First-principles data

formula	case	method	remark	result
the reaction CH3CHCH2* → CH3CHCH* + H* on N-terminated ε-TaN(10-11)	-	RPBE//rev-vdW-DF2	-	intrinsic activation energy of the surface step, from the adsorbed reactant 0.52 eV; ETS relative to the gas-phase reactant -0.43 eV
gaseous HfCp(NMe2)2⁻	singlet, anion of: (cyclopentadienyl)bis(dimethylamido)hafnium	B2GP-PLYP-D3(BJ)//ωB97X-D3(BJ)	more diffuse functions might bind the anion more; the ion is at best metastable	relative electronic energy of the triplet (singlet = 0) 0.54 eV
surface obtained from bare a-InGaZnO₄ by exchanging 3.4 O per nm² for 2 F apiece	A = 1.16 nm² per surface cell	r²SCAN+rVV10	a rebuilt layer, which a real surface needn't reach; from a provisional projection; one patch of a glass that a learned potential made	mean F-Ga ICOHP (added F bonded to 1 Ga and 1 In) -4.82 eV; mean F-Ga bond order ICOBI (added F bonded to 1 Ga and 1 In) 0.42; mean F-In ICOHP (added F bonded to 1 Ga and 1 In) -3.22 eV; mean F-In bond order ICOBI (added F bonded to 1 Ga and 1 In) 0.32
SiN:H (amorphous, H content 20 at.%, model Si₄₄N₆₂H₂₆)	reaction Si-H + HF → Si-F + H2 of one molecule with one Si-H bond, for one representative 1.47 Å bond, attacked Si with Si–H 1.47 Å and Si–N 1.72, 1.75 and 1.85 Å, leaving H bonded to 1 Si	r²SCAN+rVV10	the glass is a bond-switching model	ΔE_ZPE at the TS (vs. free gas + empty glass) -0.02 eV; ΔE_ZPE for the reaction of the free gas with the empty glass, with the by-product removed to the gas phase -0.14 eV
V_O in a-In-Ga-Zn-O (In:Ga:Zn = 1:4:1)	sample-averaged, Fermi level at the conduction band minimum (n-type limit), ½O₂ reference	HSE06 (relaxed in HSE06)	a learned potential made the glass; not checked against measurements	formation energy E^f[X^q] of the lowest-energy site, q = +2 2.85 eV; formation energy E^f[X^q] of the lowest-energy site, q = 0 2.58 eV
hydroxylated monoclinic HfO2(001), with 7.6 bridging OH per nm², after adsorbing 3.8 HF per nm²	removal of one surface atom as HfF4(g), 1.05 nm² cell	RPBE//r²SCAN+rVV10	not checked against measurements; an upper bound	removal energy at the easiest site found, with any ligands taken from the surface 3.05 eV
interstitial O near the interface of amorphous HfO2 on amorphous In3GaZn2O8	2.8 Å into the amorphous HfO2 from interface 1, bonded to 3 Hf + 1 O at charge +2, bonded to 3 Hf at charge -2	HSE06	one site in one model; the defect moves or rebonds away from this site	total spin moment in charge state +2 0.00 Bohr magnetons; nearest-neighbor distance of the O atom, to O, charge state +2 1.495 angstrom; Q(O) from IAO analysis, charge state +2 -0.42 e
the aqueous oxidation of the In-N bond of In(OH)2(H2O)-NH2 (a cluster model of InN) by Br2	3 further explicit waters, etchant at 1 mol/L, multistep oxidation	LC-ωPBE-D3(BJ)/SMD//B3LYP-D4	this method missed its lab check; no saddle was found, so a constrained structure stands in for it; includes the metal's uptake of water; the metal may hold too few waters	Gibbs energy of activation Δ‡G for TS1 measured from the isolated reactants (formation of the N-Br bond, 25 °C) 69.8 kJ mol⁻¹